We ran DFT (r2SCAN) on rhombohedral RuAgCl6 (R-3) and found that its hole mass (in the ab plane) is 4.0 m_e and its hole mass (along c) is 7.0 m_e.
We ran DFT (r2SCAN) on Mn3Co (P4/mmm) and found that its field gradient Vzz (Co) is 1.76 ×10²¹ V/m², its field gradient's asymmetry (Co) is 0.00, its quadrupole coupling size (Co) is 17.9 MHz and its highest NQR line (Co) is 3.84 MHz.
We ran DFT (r2SCAN) on tetragonal Ga10AgLa2 (I4/mmm) and found that its interband ε2 (3 eV) is 19 and its interband ε2 (5 eV) is 6.0.
We ran DFT (r2SCAN) on tetragonal Mg4Y3Sr (P4/mmm) and found that its states at the Fermi level per eV per atom of its element (Sr 4d) is 0.91 and its states at the Fermi level per eV per atom of its element (Y 4d) is 1.30.
We ran DFT (r2SCAN) on monoclinic GaAuLa (C2/m) and found that its formation energy is -0.86 eV per atom.
When CuAg4Au4 (I4/mmm) is calculated with DFT (r2SCAN), the mean interband ε2 from 800 to 2500 nm is 19.
When trigonal Al6PtY2 (P-3m1) is calculated with DFT (r2SCAN), the volume is 18.9 Å³ per atom.
When hexagonal Ru6MgP4 (P-6m2) is calculated with DFT (r2SCAN), the shear modulus is 99.9 GPa, the Young's modulus is 264 GPa, the Poisson ratio is 0.32, the density is 8.40 g/cm³, the hydrostatic bulk modulus is 246 GPa and the universal anisotropy index is 0.23.
When In5GaF8 (I-4) is calculated with DFT (r2SCAN), the electron mass (in the ab plane) is 0.63 m_e and the electron mass (along c) is 0.70 m_e.
When orthorhombic LiKGeO3 (Cmcm) is calculated with DFT (r2SCAN), the formation energy is -2.00 eV per atom.
We ran DFT (r2SCAN) on monoclinic ordered ScPtIn0.5Ga1.5 (Cm) and found that its mean Bader charge (Sc) is 1.61 e, its mean Bader charge (Pt) is -1.74 e, its mean Bader charge (In) is 0.08 e and its mean Bader charge (Ga) is 0.06 e.
We ran DFT (r2SCAN) on tetragonal CuPtLa2As2O2 (P-4m2) and found that its width of hyperbolic range is 1.23 eV and its mean interband ε2 from 800 to 2500 nm is 6.2.